Computed values

| formula | symmetry | case | theory | remark | result |
|---|---|---|---|---|---|
| cubic TiC | Fm3̄m | Cd solute, chemical-potential range limited by precipitation of the pure elements or by vacancies forming spontaneously, without other compounds as competing phases | DFT-r2SCAN | this method missed its lab check | equilibrium Ea for C-vacancy-assisted diffusion from the ground-state site, Ti-rich 3.07 eV; Q (V_C mechanism, equilibrium, C-rich, from the most stable site) 3.87 eV |
| WC | P-6m2 | dissolved Pt, rich limits set by the pure elements or spontaneous vacancies, ignoring other compounds | optB86b-vdW on r2SCAN geometries | the same calculation in r2SCAN missed its lab check; this route is in doubt | equilibrium Ea for C-vacancy-assisted diffusion from the ground-state site, W-rich 9.24 eV; Q (V_C mechanism, equilibrium, C-rich, from the most stable site) 10.71 eV |
| hexagonal MoC | P6̄m2 | Au solute, chemical-potential range limited by precipitation of the pure elements or by vacancies forming spontaneously, without other compounds as competing phases | DFT-r2SCAN | this method missed its lab check; this route is in doubt | equilibrium Ea for C-vacancy-assisted diffusion from the ground-state site, Mo-rich 7.21 eV; Q (V_C mechanism, equilibrium, C-rich, from the most stable site) 8.49 eV |